Q: What does r²SCAN+rVV10 on r²SCAN geometries give for (111) cleavage with La replacing Cu atoms at the fracture plane in Cu [#225] (4.52 La per nm² or 1 per 4 primitive cells of the plane, neutral cell, cut between atomic planes 2.06 Å apart) (remark: the same calculation in r2SCAN missed its lab check; the guests by themselves already part the crystal)?
A: The change in the relaxed work of separation per La atom (its segregation energy from the crystal to the new surface, negative if it embrittles) is -2.57 eV and the relative change in the relaxed work of separation (from the pure crystal's) is -50.1 %.